Calculations on a Zn atom (bonded to 4 O at 1.92 to 2.05 Å) (the lower in coupling of 2 such) in a-In-Zn-O (cation ratio In:Zn = 1:1) (pristine, quenched model 2) with LAK on r²SCAN geometries (remark: such values missed their lab check; a learned potential made the glass) yield a ⁶⁷Zn quadrupole coupling constant (C_Q) of -22.2 MHz.